DFT results

compound  space group  theory  remark  formation energy from the elements [eV/atom]
Hf₂AlO₅ (hafnium aluminum oxide)  Cmcm  HSE06  doubtful: it includes the strain energy of another functional's geometry  -3.27
Lu-Cu-Bi compound LuCuBi₂  P4/nmm  r2SCAN+SOC  -  -0.30